DFT results

Calculations on a (11-20)-oriented hexagonal La1 Si1 Zn1 surface (P-6m2, hexagonal) (thickness t = 16.7 Å) with r2SCAN+SOC yield an E_surf of 1.4 J/m².
Calculations on a (110)-oriented tetragonal Al2 C1 O1 surface (I-42d, tetragonal) (thickness t = 7.8 Å) with DFT-HSE06 yield an E_surf of 2.0 J/m².
With r2SCAN+D3(BJ)-ATM, we obtain for the (010) surface of TiNb2Mo3 (Cmm2) (9.0 Å film) an E_surf of 2.8 J/m².
Calculations on a (010)-oriented monoclinic Pb4 S3 Se2 Sn1 surface (Cm, monoclinic) (thickness t = 8.4 Å) with DFT-HSE06 yield an E_surf of 0.2 J/m².
With MACE-MPA-0 (machine-learned potential), we obtain for the (001) surface of Hg3ZrSe2Br6 (P21/c) (20.3 Å film) an E_surf of 0.2 J/m².
With HISS, we obtain for a (10-10)-oriented trigonal Fe5 Sn1 surface (P-3m1, trigonal) (thickness t = 10.6 Å) (remark: doubtful: it includes the strain energy of another functional's geometry) an E_surf of 1.8 J/m².
With MACE-MPA-0 (machine-learned potential), we obtain for a (100)-oriented orthorhombic ordered Mg0.5Cd0.5Te surface (Pmn2_1, orthorhombic) (thickness t = 11.4 Å) an E_surf of 0.2 J/m².
Calculations on a (11-20)-oriented trigonal Mn1 O6 Pb1 Te1 surface (P312, trigonal) (thickness t = 5.1 Å) with PBEsol+SOC (remark: not the ground state; doubtful: it includes the strain energy of another functional's geometry) yield an E_surf of 1.0 J/m².
Calculations on a (100)-oriented orthorhombic Ga1 Si3 Y3 surface (Imm2, orthorhombic) (thickness t = 9.7 Å) with DFT-HSE06 (remark: doubtful: it includes the strain energy of another functional's geometry) yield an E_surf of 1.3 J/m².
Calculations on a (110)-oriented tetragonal Fe4 Rh5 Zn1 surface (P4/mmm, tetragonal) (thickness t = 8.4 Å) with WC (remark: doubtful: it includes the strain energy of another functional's geometry) yield an E_surf of 2.3 J/m².
Calculations on a (010)-oriented α-HGaO2 surface (Pnma, orthorhombic) (thickness t = 4.5 Å) with r2SCAN+D3(BJ) (remark: doubtful: it includes the strain energy of another functional's geometry) yield an E_surf of 1.5 J/m².
With DFT-HSE06, we obtain for a (100)-oriented orthorhombic Be1 Cd1 Se2 surface (Pmn2_1, orthorhombic) (thickness t = 5.8 Å) an E_surf of 0.3 J/m².